Simulation summary

PBE0 gives LiHSe (lithium hydrogen selenide) in Ama2 a softest optical mode frequency at q = 0 (negative if unstable) of 80.11 1/cm.

GW (G0W0@PBEsol) predicts that K3InBr4 in I4/mmm has a theoretical Eg of 3.80 eV.